Task: estimate the r²SCAN on r²SCAN+rVV10 geometries result for the reaction Hf-O + HF → Hf-F + H-O of one molecule with one Hf-O bond in amorphous-phase HfO₂ (one representative bond, d(Hf–O) = 2.01 Å, forming ∠Hf–O–Hf = 104° and 137°, attacked Hf bound to 5 O, leaving O to 3 Hf) (remark: the same calculation in r2SCAN+rVV10 missed its lab check on reaction energies; a learned potential made the glass; other bonds change too; the search is unsure in glasses with a metal; the molecule splits at another bond first; the attacked bond doesn't fully break).
Answer: reaction energy ΔE referenced to the isolated molecule and the bare glass, negative if favorable -0.03 eV

Task: estimate the PBEsol + Landauer transport result for the (11-27)[1-100] symmetric tilt grain boundary in hcp Ti (remark: the same calculation in r2SCAN missed its lab check; a lower structure may exist; may depend on the cell's size; its magnetic state is unsure).
Answer: area-specific resistance 3.29 fΩ m², average electron reflection coefficient 69.8 % and G/A (Landauer) 0.2120 ×10¹⁵ S/m²

Q: What does r²SCAN+rVV10 give for an O atom (in ClMoO2; bonded to Mo, and to Ga of the surface) of the adsorbed product of the step MoO2Cl2 → MoO2Cl* + Cl* on clean (101̄0) surface of GaN (at a coverage of 1.01/nm²) (remark: the product may have lower forms)?
A: The d(O–Mo) is 1.78 angstrom, the adsorbate–surface O–Ga bond length is 1.96 angstrom and the height along the surface normal, measured from the adsorbate-free slab's topmost heavy atom is 1.6 angstrom.

Q: What does r²SCAN+rVV10 give for the removal of one surface atom as SiCl(g) on chlorine-terminated (100) surface of Si₀.₅Ge₀.₅ in the 2×1 reconstruction, each dimer atom singly capped, following adsorption of 6.5 oxygen atoms per square nanometer (1.23 nm² supercell) (remark: not checked against measurements; a rebuilt layer, which a real surface needn't reach; an upper bound; one random arrangement of the alloy)?
A: The energy cost of removal at the easiest site found, with any ligands abstracted from the surface is 5.14 eV.

Q: What does HSE06 give for Hf₀.₅Zr₀.₅O₂ (polar orthorhombic Pca2₁) doped with Pb on 6.25% of the cation sublattice and charge-balanced by vacancies on 3.12% of O sites (σ = 0, single SQS configuration, Hf₁₅Zr₁₅Pb₂O₆₂) (remark: not checked against measurements)?
A: The average ion-clamped dielectric constant ε_∞ is 4.65.

Q: What does CCSD(T)//ωB97X-D3(BJ) give for the gas-phase dissociative electron attachment e⁻ + iPrCpH → C8H11 (SMILES C[C](C)C1=CC=CC1) + H⁻ (parent molecule: 1-isopropylcyclopentadiene) (remark: not checked against measurements)?
A: The thermochemical threshold at 0 K is 2.59 eV.

Q: What does r²SCAN+rVV10 give for one Sb atom on a free-standing 1H-WSe₂ sheet with a WSe3 vacancy complex cut from the top side, three Se neighbours of the missing W being absent (transition state for permeation through the layer)?
A: The sheet deformation energy is 1.90 eV.

Task: estimate the transition-state theory on r²SCAN+rVV10 result for the reaction O-H* + Mo(MeCp)(CO)2(NO) → O-Mo(CO)2(NO)* + MeCpH (Mo(MeCp)(CO)2(NO) = dicarbonyl(methylcyclopentadienyl)(nitrosyl)molybdenum) on amorphous Al2O3 with 7.2 OH per nm² (1.11 nm² cell, gas at 10 Pa) (remark: this method missed its lab check on sticking probabilities; a higher saddle may lie on the way; crowded by its periodic images; one patch of a glass that a learned potential made; the slab has a lower form; with estimated vibrations).
Answer: Arrhenius activation energy of the reaction from the adsorbed state at 250 °C 1.17 eV, log10 of the attempt frequency for reaction from the adsorbed state in s⁻¹ at 250 °C 12.3, log10(k/s⁻¹) from the adsorbed state at 250 °C 1.1, log10 of the backward rate constant (s⁻¹) at 250 °C 10.8 and log10 of the reaction probability at 250 °C -8.9